Calculated properties

When rhodium silver silicide (Rh₂AgSi) [P4/mmm, #123] is calculated with r2SCAN, the mean Bader charge (Rh) is -0.60 e, the mean Bader charge (Ag) is 0.03 e and the mean Bader charge (Si) is 1.18 e.
When PbSiF₆ [R3̄m, #166] is calculated with r2SCAN, the mean Bader charge (Pb) is 1.72 e, the mean Bader charge (Si) is 3.41 e and the mean Bader charge (F) is -0.86 e.
We ran r2SCAN+rVV10 on C₁₁H₂₃FeN₂SSi₂ [P1̄, #2] and found that its mean Bader charge (N) is -1.74 e, its mean Bader charge (H) is 0.03 e, its mean Bader charge (Fe) is 1.33 e, its mean Bader charge (Si) is 3.00 e, its mean Bader charge (C) is -0.33 e and its mean Bader charge (S) is -0.86 e.
We ran r2SCAN on ordered Mg₀.₅Zn₁.₅Hf [P4/mmm, #123] and found that its mean Bader charge (Mg) is 1.53 e, its mean Bader charge (Hf) is 1.00 e and its mean Bader charge (Zn) is -1.17 e.
When the Zr-Os-Al compound Zr₆Os₇Al₁₆ [Fm3̄m, #225] is calculated with r2SCAN, the mean Bader charge (Zr) is 1.38 e, the mean Bader charge (Os) is -5.08 e and the mean Bader charge (Al) is 1.70 e.
We ran r2SCAN on ordered Hf₀.₅Zr₀.₅Zn [Fm3̄m, #225] and found that its mean Bader charge (Hf) is 1.04 e, its mean Bader charge (Zr) is 1.11 e and its mean Bader charge (Zn) is -1.08 e.
When BaEr₄Si₅O₁₇ [P2₁/m, #11] is calculated with r2SCAN, the mean Bader charge (Ba) is 1.67 e, the mean Bader charge (Er) is 2.27 e, the mean Bader charge (Si) is 3.32 e and the mean Bader charge (O) is -1.61 e.
When Tutton salt Tl₂Co(SeO₄)₂·6H₂O is calculated with r2SCAN+U, the mean Bader charge (Tl) is 0.85 e, the mean Bader charge (Co) is 1.49 e, the mean Bader charge (H) is 0.64 e, the mean Bader charge (Se) is 2.94 e and the mean Bader charge (O) is -1.20 e.
When lithium scandium plutonium telluride (Li₃Sc₂PuTe₆) [C2/m, #12] is calculated with r2SCAN+rVV10, the mean Bader charge (Li) is 0.90 e, the mean Bader charge (Sc) is 1.71 e, the mean Bader charge (Pu) is 1.58 e and the mean Bader charge (Te) is -1.28 e.
When cesium cerium holmium sulfide (Cs₂CeHo₂S₆) [C2/m, #12] is calculated with r2SCAN+rVV10, the mean Bader charge (Cs) is 0.82 e, the mean Bader charge (Ce) is 1.97 e, the mean Bader charge (Ho) is 1.96 e and the mean Bader charge (S) is -1.26 e.
When the Y-Mn-Al compound YMn₆Al₆ [Imm2, #44] is calculated with r2SCAN, the mean Bader charge (Y) is 1.59 e, the mean Bader charge (Mn) is -0.58 e and the mean Bader charge (Al) is 0.32 e.
When copper cadmium chloride (Cu₃CdCl₈) [C2/m, #12] is calculated with r2SCAN+U+rVV10, the mean Bader charge (Cu) is 1.02 e, the mean Bader charge (Cd) is 1.20 e and the mean Bader charge (Cl) is -0.53 e.
We ran r2SCAN on the Rh-Al compound Rh₂Al₉ [P2₁/c, #14] and found that its mean Bader charge (Rh) is -5.06 e and its mean Bader charge (Al) is 1.12 e.
We ran r2SCAN on Sr₂Ga₂SiO₇ [P2₁, #4] and found that its mean Bader charge (Sr) is 1.66 e, its mean Bader charge (Ga) is 1.91 e, its mean Bader charge (Si) is 3.30 e and its mean Bader charge (O) is -1.49 e.
We ran r2SCAN+rVV10 on the Mg-In-Bi compound MgInBi [F4̄3m, #216] and found that its mean Bader charge (Mg) is 1.48 e, its mean Bader charge (In) is -0.28 e and its mean Bader charge (Bi) is -1.20 e.
We ran r2SCAN on lanthanum rhodium arsenide (LaRh₅As₂) [Immm, #71] and found that its mean Bader charge (La) is 1.62 e, its mean Bader charge (Rh) is -0.31 e and its mean Bader charge (As) is -0.04 e.